First-principles data

## Ti₂Ca₂BaH₁₄ [I4/mmm, tetragonal], n-type carriers
HSE06 + spin-orbit coupling results
absolute Seebeck coefficient S(T = 900 K) at doping level N = 1e+18 cm⁻³: -628 μV/K
absolute Seebeck coefficient S(T = 900 K) at doping level N = 1e+19 cm⁻³: -431 μV/K
absolute Seebeck coefficient S(T = 900 K) at doping level N = 1e+20 cm⁻³: -239 μV/K
absolute Seebeck coefficient S(T = 900 K) at doping level N = 1e+21 cm⁻³: -85 μV/K

## AlNb₄C₃ MAX phase, n-type carriers
r²SCAN + spin-orbit coupling results
remark: The undoped crystal's own electrons and holes change the coefficient by 10 μV/K or more up to 10²⁰ per cm³ at 300 K, up to 10²¹ at 600 K and up to 10²¹ at 900 K, and the second set's often at heavier doping and lower temperature too. Those values hang on the overlap, and on giving electrons and holes the same relaxation time. r2SCAN can close a real gap. HSE06 gives these bands no gap
absolute Seebeck coefficient S(T = 900 K) at doping level N = 1e+18 cm⁻³: -37 μV/K
absolute Seebeck coefficient S(T = 900 K) at doping level N = 1e+19 cm⁻³: -37 μV/K
absolute Seebeck coefficient S(T = 900 K) at doping level N = 1e+20 cm⁻³: -37 μV/K
absolute Seebeck coefficient S(T = 900 K) at doping level N = 1e+21 cm⁻³: -36 μV/K

## ordered Mg₀.₂₅Cd₀.₇₅Te [I4̄2m, tetragonal], n-type carriers
HSE06 + spin-orbit coupling results
absolute Seebeck coefficient S(T = 900 K) at doping level N = 1e+18 cm⁻³: -380 μV/K
absolute Seebeck coefficient S(T = 900 K) at doping level N = 1e+19 cm⁻³: -194 μV/K
absolute Seebeck coefficient S(T = 900 K) at doping level N = 1e+20 cm⁻³: -70 μV/K

## MgBaO₂ [P4/nmm, tetragonal], n-type carriers
r²SCAN + spin-orbit coupling results
absolute Seebeck coefficient S(T = 900 K) at doping level N = 1e+18 cm⁻³: -566 μV/K
absolute Seebeck coefficient S(T = 900 K) at doping level N = 1e+19 cm⁻³: -369 μV/K
absolute Seebeck coefficient S(T = 900 K) at doping level N = 1e+20 cm⁻³: -183 μV/K

## Al₂ZnGeN₄ [I4̄2m, tetragonal], n-type carriers
HSE06 + spin-orbit coupling results
absolute Seebeck coefficient S(T = 900 K) at doping level N = 1e+18 cm⁻³: -482 μV/K
absolute Seebeck coefficient S(T = 900 K) at doping level N = 1e+19 cm⁻³: -288 μV/K
absolute Seebeck coefficient S(T = 900 K) at doping level N = 1e+20 cm⁻³: -124 μV/K

## Tl₂Ba [P6₃/mmc, hexagonal], n-type carriers
r²SCAN + spin-orbit coupling results
remark: The undoped crystal's own electrons and holes change the coefficient by 10 μV/K or more up to 10²⁰ per cm³ at 300 K, up to 10²¹ at 600 K and up to 10²¹ at 900 K, and the second set's often at heavier doping and lower temperature too. Those values hang on the overlap, and on giving electrons and holes the same relaxation time. r2SCAN can close a real gap. HSE06 gives these bands no gap
absolute Seebeck coefficient S(T = 900 K) at doping level N = 1e+18 cm⁻³: -37 μV/K
absolute Seebeck coefficient S(T = 900 K) at doping level N = 1e+19 cm⁻³: -38 μV/K
absolute Seebeck coefficient S(T = 900 K) at doping level N = 1e+20 cm⁻³: -48 μV/K
absolute Seebeck coefficient S(T = 900 K) at doping level N = 1e+21 cm⁻³: -83 μV/K

## double perovskite MgLaNaTeO₆, holes
r²SCAN + spin-orbit coupling results
absolute Seebeck coefficient S(T = 900 K) at doping level N = 1e+18 cm⁻³: 846 μV/K
absolute Seebeck coefficient S(T = 900 K) at doping level N = 1e+19 cm⁻³: 648 μV/K
absolute Seebeck coefficient S(T = 900 K) at doping level N = 1e+20 cm⁻³: 449 μV/K
absolute Seebeck coefficient S(T = 900 K) at doping level N = 1e+21 cm⁻³: 253 μV/K

## titanium(IV) oxysulfate (TiO(SO₄)) [C2/c, monoclinic], holes
r²SCAN + spin-orbit coupling results
remark: The holes are so heavy that they may hop rather than move in bands, which the calculation assumes
absolute Seebeck coefficient S(T = 900 K) at doping level N = 1e+18 cm⁻³: 822 μV/K
absolute Seebeck coefficient S(T = 900 K) at doping level N = 1e+19 cm⁻³: 623 μV/K
absolute Seebeck coefficient S(T = 900 K) at doping level N = 1e+20 cm⁻³: 425 μV/K
absolute Seebeck coefficient S(T = 900 K) at doping level N = 1e+21 cm⁻³: 224 μV/K